When the reaction CH3* → CH3(g) (desorption of a radical) at a surface As atom on otherwise clean AlAs(001)-c(4×4)β (a neighbouring As bears nothing, the dimer is the middle one of its block, 1.28 nm² cell) is calculated with rev-vdW-DF2//r2SCAN+rVV10 (remark: not checked against measurements), the reaction energy for desorption is 1.38 eV.